Computed values

BeZnGe2N4 (space group I-4), at 1.5 GPa / r2SCAN / change in volume -0.749 %
La2AgAuIn2Ga4 (space group #5), (001) biaxial strain, ε = -0.8% / r2SCAN / longest distance from Au to its first shell of neighbours 2.697 Å / strain normal to the (001) plane 0.647 %
GaIn3As3Sb (space group #8) / rSCAN (remark: doubtful: it includes the strain energy of another functional's geometry) / formation energy -0.35 eV per atom
Rb3SbSe4 (space group I-43m) / vdW-DF2 (remark: doubtful) / mean electron effective mass 0.79 electron masses
Mg2Mn3O8 (space group #186) / BEEF-vdW / volume 10.6 Å³ per atom
HgMg3Te3Se (space group #6) / r2SCAN+SOC (remark: doubtful: it includes the strain energy of another functional's geometry) / energy of mixing from HgMg3Te4 and HgMg3Se4 in the Amm2 structure 15.85 meV/atom
Na4BaSb2 (space group #166) / GW (G₀W₀@HSE06) / computed band gap 1.58 eV
HfPtPd2 (space group P4/mmm) / PBEsol / elastic Debye temperature 342.9 K
CuPd2Sn (space group #123) / PBEsol / density of states within about 0.4 eV of the Fermi level 0.393 states/eV per atom / shear modulus (Hill average) 56.38 GPa / Young's modulus (Hill average) 152.0 GPa / highest zone-centre vibration of the computed cell 228.5 cm⁻¹ / Poisson's ratio (Hill average) 0.348 / longitudinal speed of sound in a polycrystal 4.718 km/s
LiMnO2 (space group #13) / MACE-MPA-0 (machine-learned potential) / highest zone-centre vibration of the computed cell 568.0 cm⁻¹
Ca2RhCuGa (space group #44) / HSE06 / computed band gap 0.00 eV
CdZnSi2Sb3P (space group P1) / PBEsol / hole mass (harmonic mean over directions) 0.138 m_e / shear modulus (Hill average) 30.71 GPa / Young's modulus (Hill average) 78.67 GPa / highest zone-centre vibration of the computed cell 428.1 cm⁻¹ / energy of mixing from CdZnSi2P4 and CdZnSi2Sb4 in the I-4 structure 23.75 meV/atom / Poisson's ratio (Hill average) 0.281
WRu3Si4 (space group R3), +1.5% shear strain between [11-20] and [1-100] / r2SCAN+SOC / density of states within about 0.2 eV of the Fermi level 0.522 states/eV per atom / energy relative to the unstrained cell 1.150 meV/atom / shear stress 1.830 GPa
Cd5MgS4TeSe (space group #6) / r2SCAN+D3(BJ)-ATM (remark: doubtful: it includes the strain energy of another functional's geometry) / energy of mixing from Cd5MgS4Se2 and Cd5MgS4Te2 in the Pmm2 structure 0.569 meV/atom
CsKAuP (space group #11) / PBEsol / volume 30.4 Å³ per atom
Ge5Si3 (space group #6), (001) biaxial strain, ε = +1.2% / r2SCAN / lowest optical phonon at the zone centre (negative if imaginary) 69.69 cm⁻¹